Ba<sub>3</sub>SrGe<sub>2</sub>Se<sub>8</sub> (Pm)
functional: GGA-PBEsol
remark: doubtful: the cell and its end members may not have kept one structure
energy of mixing from Ba2GeSe4 and Sr2GeSe4 in the P21/m structure: -2.068 meV/atom